Calculated properties

We ran LDA on Sn2Ge2Se2STe (space group Pm, monoclinic) and found that its ΔE_mix vs. Pm Sn2Ge2Se3Te and Pm Sn2Ge2S3Te is 0.553 meV/atom, its G_VRH is 22.83 GPa, its Hill Young's modulus E_H is 56.72 GPa, its maximum zone-centre phonon frequency ω_max of the modelled cell is 264.0 cm⁻¹ and its VRH Poisson's ratio is 0.242.